Simulation summary

r²SCAN predicts that CsInC2S6 in R-3 (remark: doubtful) has an electron effective mass of 0.73 electron masses. LDA predicts that B<sub>2</sub>Lu<sub>2</sub>O<sub>4</sub>SSe in Cm, no. 8 has an electron effective mass of 0.96 electron masses. GGA-PBEsol predicts that AlNbO<sub>4</sub> in P2/c, no. 13 has an electron effective mass of 1.34 electron masses. MS2 gives CFNaO<sub>3</sub>Sr in P-6m2, no. 187 an electron effective mass of 0.67 electron masses. r²SCAN predicts that AlCs<sub>2</sub>F<sub>8</sub>Ga in I4/mmm, no. 139 has an electron effective mass of 0.56 electron masses. EV93 gives MgAg<sub>2</sub>SiTe<sub>4</sub> in I-42m an electron effective mass of 0.16 electron masses. LDA predicts that AuLiS in Cmcm, no. 63 has an electron effective mass of 0.39 electron masses. r²SCAN gives HInO<sub>3</sub>Sr<sub>2</sub> in I4mm, no. 107 an electron effective mass of 0.51 electron masses. GGA-PBEsol gives HfLa<sub>2</sub>O<sub>6</sub>Zn in R-3, no. 148 (remark: doubtful: two programs disagree under PBEsol) an electron effective mass of 2.21 electron masses. GGA-PBEsol predicts that Lu2S2Te in Immm (remark: doubtful) has an electron effective mass of 0.56 electron masses. r2SCAN+rVV10 gives Ge<sub>2</sub>S<sub>2</sub>Se<sub>4</sub>Zr in C2, no. 5 (remark: doubtful: it relaxed to a cell whose proportions differ from the given one's by over 8%) an electron effective mass of 0.51 electron masses. GGA-PBEsol gives Mg4ZnCdS6 in C2/m (remark: doubtful) an electron effective mass of 0.32 electron masses.